Simulation summary

solid Na(C10H20O5)(hfac) (C10H20O5 has SMILES C1COCCOCCOCCOCCO1) (molecular crystal, space group P-1, 2 formula units per primitive cell, an ordered model of a disordered crystal) was studied in rev-vdW-DF2 (remark: this method missed its lab check on differences between like compounds; melting and decomposition are ignored; this method overstates metal-organics' vapor pressures, on average over tenfold; this functional's sublimation energies depend on the pseudopotentials), where its log10 of the vapor pressure in Pa (25 °C) equals -6.4, its log10 of the vapor pressure in Pa (125 °C) equals 0.0, its log10 of the vapor pressure in Pa (175 °C) equals 2.1, its log10 of the vapor pressure in Pa (225 °C) equals 3.7 and its sublimation temperature at a vapor pressure of 1 Torr equals 449 K.
Within rev-vdW-DF2, solid Cr(C8H11N)(CO)3 (C8H11N has SMILES CN(C)c1ccccc1) (molecular crystal, space group P-1, 4 formula units per primitive cell) (remark: this method missed its lab check on differences between like compounds; melting and decomposition are ignored; this method overstates metal-organics' vapor pressures, on average over tenfold; this functional's sublimation energies depend on the pseudopotentials) is found to have a log10 of the vapor pressure in Pa (25 °C) of -4.1, a log10 of the vapor pressure in Pa (100 °C) of 0.0, a log10 of the vapor pressure in Pa (150 °C) of 1.9, a log10 of the vapor pressure in Pa (200 °C) of 3.4 and a sublimation temperature at a vapor pressure of 1 Torr of 430 K.
solid Re(Me)4O (molecular crystal, space group C2/c, 2 formula units per primitive cell) was studied in PBE0-D4//rev-vdW-DF2 (remark: the same calculation in rev-vdW-DF2 missed its lab check on differences between like compounds; melting and decomposition are ignored; this method overstates metal-organics' vapor pressures, on average over tenfold), where its log10 of the vapor pressure in Pa (-50 °C) equals -1.8, its log10 of the vapor pressure in Pa (0 °C) equals 1.3, its log10 of the vapor pressure in Pa (25 °C) equals 2.4, its log10 of the vapor pressure in Pa (50 °C) equals 3.3 and its sublimation temperature at a vapor pressure of 1 Torr equals 292 K.
Within rev-vdW-DF2, solid Fe(C5H4I)(C5H5) (C5H4I has SMILES Ic1cc[cH-]c1) (molecular crystal, space group Pc, 4 formula units per primitive cell) (remark: this method missed its lab check on differences between like compounds; melting and decomposition are ignored; this method overstates metal-organics' vapor pressures, on average over tenfold; this functional's sublimation energies depend on the pseudopotentials) is found to have a log10 of the vapor pressure in Pa (25 °C) of -0.3, a log10 of the vapor pressure in Pa (75 °C) of 1.9, a log10 of the vapor pressure in Pa (125 °C) of 3.6 and a sublimation temperature at a vapor pressure of 1 Torr of 353 K.